magnesium manganese scandium sulfide MgMnScS4 [C2/c, monoclinic] / r2SCAN / stiffness coefficient c46: 0.0 GPa
Y-Al-Sn compound Y2AlSn2 [Immm, orthorhombic] / r2SCAN / stiffness coefficient c11: 118 GPa / stiffness coefficient c12: 53.6 GPa / stiffness coefficient c13: 41.4 GPa / stiffness coefficient c22: 99.5 GPa / stiffness coefficient c23: 42.4 GPa / stiffness coefficient c33: 144 GPa
C10H18MgN12O6 [P-1] / r2SCAN+rVV10 / stiffness coefficient c44: 4.1 GPa / stiffness coefficient c55: 22.1 GPa / stiffness coefficient c66: 12.0 GPa / stiffness coefficient c14: 1.0 GPa / stiffness coefficient c15: -6.5 GPa / stiffness coefficient c16: 19.6 GPa
ytterbium aluminum germanide YbAl2Ge2 [P-3m1, trigonal] / r2SCAN / stiffness coefficient c11: 137 GPa / stiffness coefficient c12: 52.5 GPa / stiffness coefficient c13: 33.8 GPa / stiffness coefficient c33: 108 GPa / stiffness coefficient c44: 48.2 GPa / stiffness coefficient c14: 9.1 GPa